| formula | space group | system | functional | remark | calculated electronic band gap [eV] |
|---|---|---|---|---|---|
| TaWMo2Ru2Pt2 | Cmmm | - | HSE06 | - | 0.00 |
| Mn2Ge (manganese germanide) | - | thin (10-10)-oriented layer, approximately 14 Å thick, with Fe on the outermost Mn sites | HSE06 | - | 0.00 |
| LaAs2 | P21/c | (001) surface, 10.2 Å film | PBEsol | - | 0.20 |
| triclinic Ta-W-Mo compound Ta3W2Mo2(001) surface | P-1, #2 | 11.9 Å thick layer | HSE06 | - | 0.00 |
| cubic Ba2P (barium phosphide) | Fd-3m, #227 | (001) slab, 13.1 Å thick layer | HSE06 | - | 0.00 |
| orthorhombic Cr-Ru-Al compound CrRu3Al2 | Cmmm, #65 | - | OFR2 | - | 0.00 |
| trigonal InGeTe3 | P-31m, #162 | - | LDA | - | 0.29 |
| rhombohedral Ca-Ir-Rh compound Ca2Ir3Rh | R-3m, #166 | - | LDA | - | 0.00 |
| orthorhombic K2Ni3Se4 (potassium nickel selenide) | Fddd, #70 | (010) slab, 7.8 Å thick layer | r²SCAN | - | 0.00 |
| tetragonal Rh-Pt compound Rh8Pt | I4/mmm, #139 | - | PBEsol | - | 0.00 |
| rhombohedral Ti-V-Mo compound Ti2VMo2(0001) surface | R-3m, #166 | 9.0 Å thick layer | HSEsol | - | 0.00 |
| La2AuP2O | C2/m | (110) surface, 4.0 Å film | MS1 | - | 1.63 |
| trigonal Ag-Au-Pd-Sn compound AgAuPdSn(11-20) surface | P3m1, #156 | 9.2 Å thick layer | HSE06 | - | 0.00 |
| Y4PdZn2Al | - | (10-10) film, about 7 Å thick ({211} on the underlying cubic axes) | vdW-DF2 | - | 0.00 |
| Ni2ZnAl2 | P-3m1 | (0001) surface, 4.9 Å film | PBEsol | - | 0.00 |
| rhombohedral PtNiO2 (platinum nickel oxide) | R-3m, #166 | (11-20) slab, 8.5 Å thick layer | HSE06 | not the ground state | 0.00 |